Task: estimate the PBEsol ΔSCF on r²SCAN+rVV10 geometries result for a surface In atom (bonded to 5 O, and to N of the adsorbate; 1.2 Å below the adsorbate-free surface's top heavy atom) beside intact adsorbed pyridine on adsorbate-free In2O3(111) in the bixbyite structure (coverage 0.56 per nm²).
Answer: In 3d5/2 BE shift from the substrate signal 0.21 eV